Simulation summary

formula; symmetry; method; longitudinal speed of sound in a polycrystal [km/s]; transverse speed of sound in a polycrystal [km/s]; elastic Debye temperature [K]
tetragonal W8Al3B; #89; GGA-PBEsol; 5.284; 2.822; 386.2
cubic Ca2AgAs; #225; GGA-PBEsol; 4.410; 2.551; 295.8
triclinic Be4ZnCdSe6; #1; HISS; 5.187; 2.960; 364.1
monoclinic Sc6N3S2O; #12; GGA-PBEsol; 8.528; 5.089; 713.4
cubic NaSrAs; #216; PET-OMAD-S (machine-learned potential); 3.894; 2.182; 231.6
orthorhombic Ti2Au2In3Ga; #69; HSE06; 4.096; 2.080; 263.0
monoclinic ordered MgSb0.5As1.5; #5; HSE12s; 3.900; 2.145; 241.2
MgPt6Ag; Fm-3m; GGA-PBEsol; 4.262; 2.034; 275.1
monoclinic TiGeN2O; #9; HSE06; 6.685; 3.507; 470.0
monoclinic ordered CdAs0.75P1.25; #3; LDA; 4.209; 2.292; 272.1
HfZr5Ga3N3; Cm; GGA-PBEsol; 6.080; 3.570; 470.8
cubic LiAlC; #216; PET-OMat-S (machine-learned potential); 10.55; 6.894; 1047